Calculated properties

With ωB97M-V/SMD//B3LYP-D4, we obtain for the aqueous cleavage of the Ge-O bond of Ge(GeH3)3-OGeH3 (a cluster model of germanium's native oxide) by H2O2 (keeping its O-O bond) (with 3 extra water molecules treated explicitly, 1 mol L⁻¹ etchant, direct pathway involving no adduct) (remark: this method missed its lab check; no saddle was found, so a constrained structure stands in for it) an electronic energy of the transition state relative to the separated reactants (Ge-O forms and Ge-O breaks) of 58.5 kJ/mol.